Simulation summary

Rb₄ZnCdGeSn in Cm, Cm order with 67% unlike pairs by r2SCAN → E_rel (reference: Cm ordering, 100% unlike pairs) 1.684 meV/atom
Y₂TiMoCSi₂ in Cm, Cm order with 33% unlike pairs by MACE-MPA-0 (machine-learned potential) → E_rel (reference: Cm ordering, 100% unlike pairs) 17.89 meV/atom